Calculated properties

[DD-PBE0 on HSE06 geometries] zinc-blende indium phosphide (F-43m, No. 216), defect pair of Si at the In position and the P vacancy, charge +1, spin 1/2, about Cs symmetry, nucleus: P with 1 Si at 2.28 Å and 3 In at 2.61 to 2.62 Å, 2.28 Å from the atom with the most spin, mean of 3 alike (remark: the isotropic part lacks core polarization): isotropic ³¹P hyperfine coupling a = 65.7 MHz, axial ³¹P hyperfine coupling b (A∥ = a + 2b) = 18.2 MHz
[optB88-vdW//rev-vdW-DF2] Br loss from SiH2Br2* to give SiH2Br* and Br* on the Si-terminated (210) facet of HfSi (axis convention b < c < a) (remark: not checked against measurements): reaction energy (each species adsorbed separately) = -0.56 eV
[optB88-vdW//rev-vdW-DF2] SiH3CH3 adsorbed on Co/Si-terminated CoSi(100) precovered with 6.8 CH3 per nm², 1.17 nm² cell (remark: the same calculation in rev-vdW-DF2 missed its lab check on clean surfaces; it may split as it lands): change in adsorption energy from the clean surface (positive if weaker) = 0.66 eV
[r²SCAN ΔSCF] non-crystalline Ga2O3, Ga atom (with a share of the trapped electrons; neighbours O at 1.90, 1.96 and 1.97 Å; nearest metal Ga at 2.73 Å; 1.25 Å from the defect) at an O vacancy (charge 0; the missing O was bonded to 4 Ga; nearest metals Ga at 1.2 Å, Ga at 1.7 Å, Ga at 2.2 Å, Ga at 2.5 Å and Ga at 3.5 Å) (remark: not checked against measurements; a learned potential made the glass): core-level Ga 2p binding-energy shift (relative to its element's mean in the defect-free film) = -0.55 eV
[PBEsol ΔSCF on r²SCAN+rVV10 geometries] dimerized Si(100) (2×1) fully covered by OH/H pairs, one per dimer, with the OH groups in line along one side of the row, N atom (bonded to 2 C and Hf; one of 4 alike) of intact adsorbed Hf(NEtMe)4, θ = 0.42 nm⁻² (remark: its lab check passed, but had no case like this; the surface is metastable, as it has a lower form; at best metastable, as a reacted form is lower): core-level N 1s binding energy (from the vacuum level of the adsorbate-free surface, calibrated to one measured line) = 402.52 eV
[DFT-r2SCAN] non-crystalline Ga-Zn oxide of metal composition Ga:Zn = 5:1, O atom (of a hydroxyl; neighbours Ga at 1.89 Å (which has 4 O), Ga at 1.89 Å (4 O); H at 0.973 Å; 0.97 Å from the defect) at interstitial H (charge +1; as a hydroxyl; nearest metals Ga at 2.4 Å, Ga at 2.4 Å, Ga at 2.8 Å, Ga at 3.0 Å and Ga at 3.1 Å) (remark: not checked against measurements; a learned potential made the glass; without the cell's charged background, about 0.2 eV higher per unit of positive charge; with the core hole its sign may differ): initial-state O 1s binding-energy shift (relative to its element's mean in the defect-free film) = 1.17 eV, initial-state O 1s binding-energy shift (relative to the same atom without the defect) = 1.68 eV
[r²SCAN ΔSCF on r²SCAN+rVV10 geometries] hydroxyl-covered (0001) face of alpha-Al2O3 bearing 15.3 bridged OH groups per square nanometre, Al atom (in C4H10AlO4; bonded to O and C, and to 3 O of the surface) of the adsorbed product of the step O-AlMe(OiPr)* + O3 → O-AlMe(OCMe2-OOOH)* (earlier: AlMe2(OiPr) monomer binds at O-H and loses Me as CH4), θ = 0.73 nm⁻² (remark: not checked against measurements; the product may have lower forms): core-level Al 2p3/2 binding-energy shift (relative to Al bonded to O and 2 C in gaseous AlMe2(OiPr)) = -1.80 eV, initial-state part of the Al 2p3/2 shift (relative to Al bonded to O and 2 C in gaseous AlMe2(OiPr)) = -0.83 eV, final-state (screening) part of the Al 2p3/2 shift (relative to Al bonded to O and 2 C in gaseous AlMe2(OiPr)) = -0.97 eV
[r²SCAN+rVV10] 2D Pb2STe (SnS prototype), top Pb+S, bottom Pb+Te, relaxed from a polar initial structure (remark: not checked against measurements; another form is lower than the polar one): shortest Pb-S distance (Pb with 5 neighbors) = 2.68 Å, longest Pb-S distance (Pb with 5 neighbors) = 3.56 Å, shortest Pb-Te distance (Pb with 5 neighbors) = 3.00 Å, longest Pb-Te distance (Pb with 5 neighbors) = 3.24 Å
[DFT-r2SCAN] NiAl (Pm-3m), Sc migration by the vacancy mechanism, on Al's site, paired with a vacancy of Al (remark: in the lowest pair an atom of Ni has filled the Al vacancy and left its own site empty): Bader charge of Sc (in the lowest state) = 1.52 e, magnetic moment of Sc (in the lowest state) = 0 μB, relaxation volume (in the lowest state) = 0.2 Å³, shortest Sc-Ni distance (in the lowest state) = 2.50 Å, shortest Sc-Al distance (in the lowest state) = 2.86 Å
[DFT (LDA)] SnSSe (Se-Sn-S upward) on PtSe2, AbC AcB stacked heterobilayer, sites labeled bottom to top, uppercase for anions and lowercase for cations, strained to the same lattice parameter (remark: not checked against measurements; rough, as the gap is nearly or fully closed): calculated band gap = 0.1 eV
[ωB97M-V//r²SCAN+rVV10] MoO2Cl2 on a GaN(0001) slab with 75% as many Cl as top Ga atoms, molecular adsorbate, areal density 0.95 nm⁻² (remark: not checked against measurements; distant slab atoms move, so it may depend on the cell's size; the slab has an unscreened polarization field): adsorption energy (negative if bound) = -0.67 eV
[TASK] In on Hf's site near the interface of amorphous HfO2 on amorphous In3GaZn2O8, 1.2 Å into the amorphous HfO2 from interface 1, at a site bonded to 6 O (remark: one site in one model; one charge is only metastable; the same calculation in HSE06 missed its lab check): transition level above valence band of amorphous In3GaZn2O8 (0/-1) = -1.23 eV
[ωB97M-V//r²SCAN+rVV10] La2O3(0001) (hexagonal, bare surface), reaction La* + TiF4(g) → [1 Ti in La's place, with 1 F adsorbed]* + LaF3(g) at a top La atom (originally bonded to 6 O), periodic surface cell, 1.20 nm² in area (remark: not checked against measurements): reaction energy of the conversion = 0.30 eV
[DFT-r2SCAN] MoN (molybdenum mononitride) (Pnma, No. 62), K at the Mo position, chemical potentials bounded by the elemental phases or spontaneous vacancy formation, competing compounds not considered (remark: not checked against measurements; the perfect host can distort, which makes this less sure): solution energy (Mo-rich, K from bulk K) = 4.28 eV, solution energy (N-rich, K from bulk K) = 3.25 eV
[PBEsol+SOC + Landauer transport] Si at the Σ11 (332)[1-10] symmetric tilt grain boundary in bcc W, substituting for W, 4.25 solute atoms per nm² (remark: the same calculation in r2SCAN missed its lab check on pure metals' clean boundaries; may not be converged): specific resistance added to the clean boundary's = -0.56 fΩ m², specific resistance = 1.41 fΩ m², mean electron reflection probability = 52.6 %, Landauer conductance per area = 0.3731 ×10¹⁵ S/m²
[r²SCAN+rVV10//rev-vdW-DF2] splitting of surface-bound HI into surface-bound H and I on (112)-oriented, Si-terminated tetragonal WSi2 predosed with chlorine to a surface density of 4.8 atoms/nm², slab area 1.24 × 10⁻¹⁴ cm² per cell (remark: the same calculation in rev-vdW-DF2 missed its lab check on clean surfaces' barriers): activation barrier from the adsorbed reactant = 0.38 eV, energy of the transition state less that on the clean surface, both relative to the gas = 0.58 eV
[rev-vdW-DF2] Co(iPr-amd)2 adsorbed on Si-terminated CoSi2(111) precovered with 4.0 I per nm², 1.49 nm² cell, iPr-amd: N,N'-diisopropylacetamidinate (remark: this method missed its lab check on clean surfaces; the clean surface was searched harder than the layer; it binds differently on the clean surface): change in adsorption energy from the clean surface (positive if weaker) = 1.06 eV
[HISS] C (Fd-3m), Tc on C's site, net spin 2 μB at charge +1 and 1 μB at charge 0 (remark: such values missed their lab check): relaxation energy (charge +1, from the geometry of charge 0) = 0.04 eV, Huang Rhys factor (charge +1, from the geometry of charge 0) = 0.37, effective phonon energy (charge +1, along the +1/0 configuration coordinate) = 98 meV, relaxation energy (charge 0, from the geometry of charge +1) = 0.04 eV, Huang Rhys factor (charge 0, from the geometry of charge +1) = 0.38, effective phonon energy (charge 0, along the +1/0 configuration coordinate) = 98 meV
[r²SCAN with a full core hole] amorphous Ga-Zn oxide (Ga:Zn = 1:1), mean spectrum of 8 random O atoms, defect-free, quenched sample 2, 1 eV broadening, energy scale calibrated to ZnO's measured peak (remark: not checked against measurements; a learned potential made the glass): peak cross-section of the O K-edge absorption (1st of 2 peaks) = 0.99 Mb, peak cross-section of the O K-edge absorption (2nd of 2 peaks) = 0.89 Mb
[HSE06+rVV10 on r²SCAN+rVV10 geometries] one cesium atom on an unsupported GaSe monolayer with one selenium vacancy on the upper side (remark: the same calculation in r2SCAN+rVV10 missed its lab check; may not be converged): energy relative to the free atom (at the transition state for passing through) = 2.36 eV, energy relative to an adatom on the pristine sheet (at the transition state for passing through) = 3.62 eV
[DFT (LDA)] ZrO2:Ca,Ta (6.25 and 12.5 cat%, respectively) in the monoclinic P21/c phase, fully relaxed, single Zr26Ta4Ca2O64 SQS (remark: not checked against measurements): shortest edge of the pseudocubic cell = 5.081 Å, middle edge of the pseudocubic cell = 5.174 Å, longest edge of the pseudocubic cell = 5.227 Å
[r²SCAN+rVV10//rev-vdW-DF2] BH3 on Cl-precovered Rh(211) (5.6 Cl/nm²), slab area 1.07 × 10⁻¹⁴ cm² per cell (remark: the same calculation in rev-vdW-DF2 missed its lab check on clean surfaces; the slab's lower magnetic state isn't used): adsorption energy (negative if bound) = -2.35 eV, change in adsorption energy from the clean surface (positive if weaker) = 0.71 eV
[LDA on r²SCAN+rVV10 geometries] (0001)-oriented wurtzite Al0.86B0.14N between shorted (111)-oriented tantalum electrodes, N = 8 cation planes, ordered supercell with zigzag chains of the less abundant cation, bcc Ta adapted to the film's in-plane lattice, single domain (remark: not checked against measurements; an electrode reconstructed; an interface reacted): out-of-plane electric field in the film (negative if it opposes the polarization) = -2.1 MV/cm
[transition-state theory with Eckart tunneling on ωB97M-V//ωB97X-D3(BJ)] Cu(iPr-amd) + OH → Cu(CH3CH(CH2)NC(CH3)NCH(CH3)CH3) + H2O (gas-phase abstraction), iPr-amd: N,N'-diisopropylacetamidinate (remark: not checked against measurements; in ωB97M-V at 300 °C it's limited by collisions, so only an upper bound; overstated, as the saddle lies below the reactants; the pair may be trapped as a complex): log10 of the reaction probability per collision (400 °C, high-pressure limit) = 0.0
[DFT-r2SCAN] ZB gallium arsenide, defect pair of C at the As position and S at the As position, Cs geometry, charge q = 0: mean distance from C to 4 Ga neighbours (for the defect's C, 64-site cell, one k-point) = 2.054 Å, mean distance from S to 3 Ga neighbours (for the defect's S, 64-site cell, one k-point) = 2.463 Å, net spin moment = 0 μB
[PBEsol on r²SCAN geometries] Ti3SiC2 (titanium silicon carbide) (P63/mmc, No. 194), vacancy-assisted Cr migration, replacing silicon, with a silicon-site vacancy as its partner (remark: not checked against measurements; activation energies built on it missed their lab check): migration barrier (within the (001) plane) = 0.85 eV, top of the highest hop in which the guest moves (above the lowest guest-vacancy pair) = 0.69 eV
[DD-r²SCAN] wurtzite zinc oxide (P63mc, No. 186), defect pair of Ga at the Zn position and N at the O position, most stable configuration of each charge state (remark: not checked against measurements): transition level above valence band (+1/0) = 1.08 eV, pressure coefficient of the transition level's height above the valence band (+1/0) = -17 meV/GPa, pressure coefficient of the transition level's depth below the conduction band (+1/0) = 32 meV/GPa
[r²SCAN+rVV10] beta-ZrF4 (-111), reaction Zr(NMe2)4* → Zr vacancy + Zr(NMe2)4(g) at a top Zr atom (originally bonded to 6 F), periodic surface cell, 1.80 nm² in area (remark: not checked against measurements; a state may be metastable): desorption energy of the etch product = 2.78 eV
[rev-vdW-DF2//r²SCAN+rVV10] (0001)-oriented beta-Si3N4 with surface concentrations of 6.0 NH2/nm2 and 6.0 NH/nm2, reaction Al-N-H* + SiH2Cl2 → Al-N-SiH2Cl* + HCl (next cycle's ligand exchange; following N-H* + AlMe3 → N-AlMe2* + CH4 and then N-AlMe2* + NH3 → N-AlMe(NH2)* + CH4 and then N-AlMe(NH2)* + NH3 → N-Al(NH2)2* + CH4; the grafted Al is bonded to one N and two NH2 of the surface), simulation box cross-sectional area: 1.50 nm2 (remark: r2SCAN+rVV10 missed its lab check on barriers): activation barrier (from the adsorbed state) = 0.47 eV, transition-state energy (relative to the separated reactants) = -0.82 eV, reverse barrier (from the adsorbed products) = 0.03 eV, overall barrier (largest rise from any state to a later one, desorption included) = 1.19 eV
[rev-vdW-DF2] Mo(C6H6)2 at Si-terminated MoSi2(112) (tetragonal polymorph) precovered by 3.6 N(CH3)2 per nm², slab area 1.65 × 10⁻¹⁴ cm² per cell (remark: this method missed its lab check on clean surfaces): adsorption energy (negative if bound) = -0.71 eV, change in adsorption energy from the clean surface (positive if weaker) = 0.33 eV
[DFT-r2SCAN] non-crystalline Ga-Zn oxide of metal composition Ga:Zn = 1:5, O atom (bonded to 1 Ga and 3 Zn at 1.95 to 2.03 Å), non-defective cell, melt-quench realization 3 (remark: such values missed their lab check; a learned potential made the glass): quadrupole coupling C_Q of ¹⁷O = 2.01 MHz, field-gradient asymmetry η = 0.63
[DFT-HSE06] HfSiO4 (I41/amd), La on Hf's site next to a vacancy of O, in its lowest form at each charge (remark: the supercell may bias an open shell's anisotropy; not checked against measurements): transition level above the valence band top at a hydrostatic volume change of -1.5% (-1/-2) = 6.669 eV, transition level above the valence band top at a hydrostatic volume change of +1.5% (-1/-2) = 6.585 eV, transition level above the valence band top at -2% biaxial strain in the (001) plane (-1/-2) = 6.567 eV, transition level above the valence band top at +2% biaxial strain in the (001) plane (-1/-2) = 6.671 eV, transition level above the valence band top at -1% strain under uniaxial stress along [100] in the most favourable orientation (-1/-2) = 6.595 eV, transition level above the valence band top at +1% strain under uniaxial stress along [100] in the most favourable orientation (-1/-2) = 6.621 eV